[r2SCAN+rVV10 on rescaled rev-vdW-DF2 geometries] Si/Ti-terminated Ti5Si3(0001) with one Ti atom 1.1 Å below the surface replaced by F, F relaxes off the site (remark: the same calculation in rev-vdW-DF2 missed its lab check on pure metals; the slab may have a lower magnetic state; a whole plane shifted sideways, so it may depend on the slab's size; metastable, as the impurity lies over 1 eV lower away from the site): incorporation energy of F in place of Ti (F supplied by gaseous HF minus ½ H2, displaced atom going to crystalline Ti) = 1.45 eV, seg. energy (ref. like site at depth 3.8 Å, negative favors this site) = -2.15 eV
[BEEF-vdW on rescaled rev-vdW-DF2 geometries] substitutional Cu on the Rh site 3.3 Å below the Si-terminated (011) surface of MnP-type RhSi, axes b < a < c (remark: the same calculation in rev-vdW-DF2 missed its lab check on pure metals): E_f(Cu_Rh) with respect to solid Cu and Rh = 1.53 eV
[RPBE on rescaled rev-vdW-DF2 geometries] one Sb-for-Si substitution 2.5 Å deep in tetragonal WSi2(112) with Si termination (remark: the same calculation in rev-vdW-DF2 missed its lab check on pure metals; metastable, as a structure with a displaced host atom lies lower): formation energy of substitutional Sb at the Si site relative to SbH3(g) − 3/2 H2(g) and Si(s) = 1.34 eV, seg. energy (ref. like site at depth 4.4 Å, negative favors this site) = 0.25 eV
[BEEF-vdW on rescaled rev-vdW-DF2 geometries] W in place of one Ta atom 3.3 Å below the Si-terminated TaSi2(10-12) surface (remark: the same calculation in rev-vdW-DF2 missed its lab check on pure metals): E_f(W_Ta) with respect to solid W and Ta = 0.55 eV, seg. energy (ref. like site at depth 4.2 Å, negative favors this site) = -0.02 eV
[BEEF-vdW on rescaled rev-vdW-DF2 geometries] Ru in place of one Si atom 5.6 Å below the Si-terminated ZrSi2(021) surface, axes c < a < b, Ru relaxes off the site (remark: the same calculation in rev-vdW-DF2 missed its lab check on pure metals): E_f(Ru_Si) with respect to solid Ru and Si = 1.65 eV
[RPBE on r2SCAN geometries] W-site Au in amorphous WN, mean over sites (remark: not checked against measurements; a learned potential made the glass): substitution energy relative to bulk Au and bulk W = 2.19 eV
[r2SCAN+rVV10 on rescaled rev-vdW-DF2 geometries] W(110) with one W atom 4.4 Å below the surface replaced by Mo (remark: the same calculation in rev-vdW-DF2 missed its lab check on pure metals): E_f(Mo_W) with respect to solid Mo and W = -0.03 eV
[PBEsol on r2SCAN geometries] Cu on Ti's site in amorphous TiN, mean over sites (remark: not checked against measurements; a learned potential made the glass): substitution energy relative to bulk Cu and bulk Ti = 3.36 eV
[rev-vdW-DF2] substitutional Ti at the Si site 0.4 Å below the Sc-terminated ScSi(010) surface, axes c < a < b (remark: this method missed its lab check on pure metals; magnetic, but relaxed without spin): E_f(Ti_Si) with respect to solid Ti and Si = 2.81 eV
[rev-vdW-DF2] Mo in place of one Ni atom 4.0 Å below the Ni/Si-terminated NiSi(111) surface, axes b < a < c (remark: this method missed its lab check on pure metals): incorporation energy of Mo in place of Ni with respect to crystalline Mo and ferromagnetic crystalline Ni = 1.42 eV
[rev-vdW-DF2] Cu(100) with one Cu atom 5.4 Å below the surface replaced by Mg (remark: this method missed its lab check on pure metals): E_f(Mg_Cu) with respect to solid Mg and Cu = -0.13 eV
[r2SCAN+rVV10 on rescaled rev-vdW-DF2 geometries] N in place of one Ir atom 4.6 Å below the stepped Ir(211) surface, N relaxes off the site (remark: the same calculation in rev-vdW-DF2 missed its lab check on pure metals): formation energy of substitutional N at the Ir site relative to NH3(g) − 3/2 H2(g) and Ir(s) = 4.73 eV
[BEEF-vdW on rescaled rev-vdW-DF2 geometries] Pt_Al defect 4.3 Å beneath the Al/Rh-terminated (110) surface of RhAl (remark: the same calculation in rev-vdW-DF2 missed its lab check on pure metals): E_f(Pt_Al) with respect to solid Pt and Al = 2.62 eV
[BEEF-vdW on rescaled rev-vdW-DF2 geometries] Ru(0001) with one Ru atom 4.2 Å below the surface replaced by Al (remark: the same calculation in rev-vdW-DF2 missed its lab check on pure metals): E_f(Al_Ru) with respect to solid Al and Ru = -0.67 eV
[BEEF-vdW on rescaled rev-vdW-DF2 geometries] substitutional Hf at the Ru site 4.3 Å below the Al-terminated RuAl(100) surface (remark: the same calculation in rev-vdW-DF2 missed its lab check on pure metals): E_f(Hf_Ru) with respect to solid Hf and Ru = 0.18 eV
[RPBE on rescaled rev-vdW-DF2 geometries] Mo(111) with one Mo atom 0.7 Å below the surface replaced by N, N relaxes off the site (remark: the same calculation in rev-vdW-DF2 missed its lab check on pure metals): formation energy of substitutional N at the Mo site relative to NH3(g) − 3/2 H2(g) and Mo(s) = 1.09 eV, seg. energy (ref. like site at depth 5.2 Å, negative favors this site) = -1.75 eV
[RPBE on rescaled rev-vdW-DF2 geometries] substitutional Sb at the Mo site 4.1 Å below the Si-terminated Mo3Si(110) surface (remark: the same calculation in rev-vdW-DF2 missed its lab check on pure metals): formation energy of substitutional Sb at the Mo site relative to SbH3(g) − 3/2 H2(g) and Mo(s) = 2.01 eV
[RPBE on rescaled rev-vdW-DF2 geometries] Al in place of one Ti atom 0.2 Å below the TiN(100) surface (remark: the same calculation in rev-vdW-DF2 missed its lab check on pure metals): E_f(Al_Ti) with respect to solid Al and Ti = 1.67 eV, seg. energy (ref. like site at depth 4.2 Å, negative favors this site) = 0.09 eV
[RPBE on rescaled rev-vdW-DF2 geometries] Ge substituted for one Mo atom 2.3 Å beneath the Mo/Si-terminated tetragonal MoSi2(110) surface (remark: the same calculation in rev-vdW-DF2 missed its lab check on pure metals; metastable, as a structure with a displaced host atom lies lower): E_f(Ge_Mo) with respect to solid Ge and Mo = 3.96 eV, seg. energy (ref. like site at depth 4.6 Å, negative favors this site) = -0.94 eV
[BEEF-vdW on rescaled rev-vdW-DF2 geometries] Cu in place of one Nb atom 1.2 Å below the Si-terminated NbSi2(10-12) surface (remark: the same calculation in rev-vdW-DF2 missed its lab check on pure metals): E_f(Cu_Nb) with respect to solid Cu and Nb = 1.73 eV, seg. energy (ref. like site at depth 4.1 Å, negative favors this site) = -1.63 eV
[rev-vdW-DF2] Cu_Co defect 3.8 Å beneath the Co/Si-terminated (110) surface of CoSi2 (remark: this method missed its lab check on pure metals): incorporation energy of Cu in place of Co with respect to crystalline Cu and ferromagnetic crystalline Co = 1.42 eV
[BEEF-vdW on rescaled rev-vdW-DF2 geometries] Ag in place of one Si atom in the top plane of the Si-terminated PtSi(011) surface, axes b < a < c (remark: the same calculation in rev-vdW-DF2 missed its lab check on pure metals; run without spin, though it may be magnetic): E_f(Ag_Si) with respect to solid Ag and Si = 0.37 eV, seg. energy (ref. like site at depth 5.1 Å, negative favors this site) = -0.81 eV
[BEEF-vdW on rescaled rev-vdW-DF2 geometries] Mo_Al defect 2.2 Å beneath the Al/Ir-terminated (110) surface of IrAl (remark: the same calculation in rev-vdW-DF2 missed its lab check on pure metals): E_f(Mo_Al) with respect to solid Mo and Al = 2.57 eV, seg. energy (ref. like site at depth 4.4 Å, negative favors this site) = -0.85 eV
[rev-vdW-DF2] Al in place of one Si atom 0.3 Å below the Si-terminated C49-TiSi2(021) surface, axes a < c < b (remark: this method missed its lab check on pure metals; the real surface would probably be partly covered by its own adatoms): E_f(Al_Si) with respect to solid Al and Si = 0.26 eV, seg. energy (ref. like site at depth 5.1 Å, negative favors this site) = 0.09 eV